Calculated properties

PBEsol ΔSCF on r2SCAN+rVV10 geometries gives a surface Ir atom (bonded to 9 Ir, and to Cl of the adsorbate; 0.1 Å above the adsorbate-free surface's top heavy atom; one of 3 alike) beside intact adsorbed SiCl4 on clean Ir(111) (0.98 nm⁻² coverage) (remark: its lab check passed, but had no case like this; at best metastable, as a reacted form is lower) an Ir 4f7/2 core-level binding energy (CLBE, Fermi-level reference, aligned to one measured peak) of 60.62 eV and a binding energy offset of the iridium 4f7/2 photoemission peak from the substrate's own peak of -0.19 eV.